At the r2SCAN+rVV10//rev-vdW-DF2 level, the reaction Mo(N(CH3)2)2(NH3)* → Mo(N(CH3)2)(NH3)* + N(CH3)2* on Mo/N-terminated β-Mo2N(001) (remark: the same calculation in rev-vdW-DF2 missed its lab check) shows an activation energy from the adsorbed reactant of 1.11 eV.

At the rev-vdW-DF2//r2SCAN+rVV10 level, MoCl5 adsorbed on a full inhibitor layer of pivalic acid (bound by tBuCOOH + OH* → C5H9O2* + H2O; 2.8 per nm²) on amorphous SiO2 with 4.1 OH/nm² (1.45 nm² supercell) (remark: not checked against measurements; one patch of a glass that a learned potential made; the slab has a lower form) shows an E_ads of the molecule (negative = bound) of -0.76 eV.

According to PBEsol + Boltzmann transport with a constant mean free path, W2As3 (C2/m, No. 12) (crystal structure from r²SCAN, cell edges b, c, a in order of increasing length) (remark: not checked against measurements) has a transverse ordinary magnetoresistance Δρ/ρ_0 (three-axis mean, B × mean free path = 100 T·nm) of 2.3 %, a transverse ordinary magnetoresistance Δρ/ρ_0 (three-axis mean, B × mean free path = 1000 T·nm) of 79 %, a three-axis-averaged longitudinal orbital magnetoresistance at Bλ = 100 T·nm of 1.2 % and a three-axis-averaged longitudinal orbital magnetoresistance at Bλ = 1000 T·nm of 31 %.

At the DFT-PBEsol level, a single Cu adatom at an In-substituted A-type step of Cu(111), with every second edge atom replaced by In (remark: the adatom is metastable, as it's lower once it enters or rearranges the surface; the added element's arrangement is assumed) shows an adsorption energy difference between the foot of the step and the terrace (step minus terrace, negative if the step is favored) of -0.703 eV.

At the r2SCAN ΔSCF level, an In atom (with a share of the trapped electrons; neighbours O at 2.13, 2.24 and 2.24 Å; nearest metal In at 2.82 Å; 2.6 Å from the defect) at interstitial H (charge -1; as a hydroxyl; nearest metals Ga at 2.4 Å, Ga at 2.5 Å, In at 2.6 Å, Ga at 2.7 Å and In at 2.9 Å) in amorphous In-Ga-Zn oxide (In:Ga:Zn = 1:4:1) (remark: not checked against measurements; a learned potential made the glass; metals trap two of the electrons, and in HSE06 such forms are almost never as stable as charge +1; includes a lasting rearrangement of the glass; without the cell's charged background, about 0.2 eV higher per unit of positive charge) shows an In 3d core-level shift (CLS) from the mean In binding energy in the pristine film of -0.10 eV.

According to B2GP-PLYP-D3(BJ)//ωB97X-D3(BJ), gaseous MnOCl2 (name: dichlorooxomanganese) (remark: not checked against measurements) has a vertical electron detachment energy of the anion of 4.51 eV.

At the B3LYP-D4/C-PCM level, the aqueous cleavage of the Zn-O bond of Zn(OH)(H2O)2-OZn(OH)(H2O)2 (a cluster model of an oxide of In, Ga, Zn or Sn, such as IGZO or ITO) by HO2⁻ (keeping its O-O bond) (3 further explicit waters, etchant at 1 mol/L, a path on which the metal first binds the new group) (remark: this method missed its lab check; the metal has fewer neighbors than in many solids, so may react far more easily than its film; the metal may hold too few waters; ωB97M-V's barriers on metals are below measured ones; forms with a further bridge, which can be much lower, were left out) shows a free energy rise between the two structures that determine the ωB97M-V barrier (25 °C) of 25.9 kJ mol⁻¹.

According to DD-PBE0, one F atom replacing one O atom in amorphous In-Zn oxide (In:Zn atomic ratio 1:3) (O site with Zn–O = 2.02 Å and In–O = 2.11, 2.11, 2.45 Å before defect formation) (remark: a learned potential made the glass; not checked against measurements; one site in one model) has an incorporation energy of ½F2 into the O vacancy (initial charge 0, final charge +1, Fermi energy at the CBM, negative if exothermic) of -4.36 eV and an incorporation energy of ½F2 into the O vacancy (initial charge +2, final charge +1, Fermi energy at the CBM, negative if exothermic) of -4.04 eV.

According to rev-vdW-DF2//r2SCAN+rVV10, bis(cyclopentadienyl)dihydridomolybdenum adsorbed on a-MoO3 with 4.1 OH/nm² (Mo native oxide model) (1.46 nm² supercell) (remark: not checked against measurements; one patch of a glass that a learned potential made) has an E_ads of the molecule (negative = bound) of -1.67 eV.

According to r2SCAN + Boltzmann transport with a constant mean free path, alpha-Be17Ti2 (crystal structure from r2SCAN) (remark: not checked against measurements) has a transverse ordinary magnetoresistance Δρ/ρ_0 (three-axis mean, B × mean free path = 100 T·nm) of 2.9 %, a transverse ordinary magnetoresistance Δρ/ρ_0 (three-axis mean, B × mean free path = 1000 T·nm) of 58 %, a three-axis-averaged longitudinal orbital magnetoresistance at Bλ = 100 T·nm of 1.5 % and a three-axis-averaged longitudinal orbital magnetoresistance at Bλ = 1000 T·nm of 27 %.

At the r2SCAN+rVV10 level, an unsupported (100) nanosheet comprising 4 cationic layers of orthorhombic Pca21-HfO2 (polar axis along c, in-plane lattice parameters relaxed, areas refer to the as-cut cell, clean surfaces) (remark: not checked against measurements; the film left that phase as it relaxed, and what it became depends on the search) shows a slab energy in excess of the bulk crystal divided by the total area of both surfaces of 1.422 J/m², an energy with respect to the bulk monoclinic (P21/c) phase of 605.5 meV per cation and a magnitude of the vacuum potential step across the slab of 0.00 eV.

According to PBEsol ΔSCF on r2SCAN+rVV10 geometries, a Cl atom (bonded to Si; one of 3 alike) of gaseous trichlorosilane (SiHCl3) (single molecule in vacuum) has a Cl 2p3/2 core ionization energy (vacuum-level reference, calibrated using one measured peak) of 206.59 eV and a Cl 2p3/2 BE shift (reference: Cl attached to H in HCl vapor) of -0.80 eV.

At the r2SCAN-D4//ωB97X-D3(BJ) level, gaseous SiH3Cl (name: chlorosilane) (remark: this method's mean absolute error is over its lab check's limit; the ion is at best metastable) shows an AEA of -0.13 eV.

According to RPBE//rev-vdW-DF2, surface decomposition of SiClCH3* to SiCH3* + Cl* on the Si termination of tetragonal-phase MoSi2(112) (remark: not checked against measurements; the surface itself rearranges) has a reaction energy for separately adsorbed reactants and products of -0.40 eV.

According to DFT-r2SCAN, an amorphous Al2O3/bixbyite In2O3(001) heterostructure containing a near-interface W_In center with extra H (in bixbyite In2O3, 3.7 Å from interface 1) (remark: one site in one model; the passivant doesn't stay bonded at the defect; the same calculation in HSE06 missed its lab check) has a +4/+3 ionization level above the VBM of bixbyite In2O3 of 1.48 eV.

According to DFT-PBEsol, an isolated Ir adatom on Cl-terminated Si(100)-(2×1) (one Cl per dimer atom) (remark: the same calculation in r2SCAN+rVV10 missed its lab check on barriers; the adatom is metastable, as it's lower once it enters or rearranges the surface; it may sink or react before it hops; it lies within the top layers, so is no ordinary adatom) has a ΔE_hop, second easiest direction of 1.643 eV.